DFT results

aqueous [SbCl3(OH)]⁻ (seesaw, singlet) was studied in ωB97M-V/SMD//B3LYP-D4 with no outer waters, where its minimum Sb–Cl Wiberg bond order equals 0.45, its maximum Sb–Cl Wiberg bond index equals 0.72 and its Wiberg bond order of the Sb–hydroxide bond equals 0.72.
aqueous [SbCl3(H2O)] (seesaw, singlet) was studied in ωB97M-V/SMD//B3LYP-D4 with no outer waters, where its minimum Sb–Cl Wiberg bond order equals 0.69, its maximum Sb–Cl Wiberg bond index equals 0.79 and its Sb–O(water) Wiberg bond order equals 0.16.